Simulation summary

Experimentally, PtAs2 (Pa-3) has a band gap of 0.5 eV (ceramic, thermal gap, approximate, resistivity vs temperature). WC gives sperrylite (platinum diarsenide) a calculated band gap of 0.16 eV.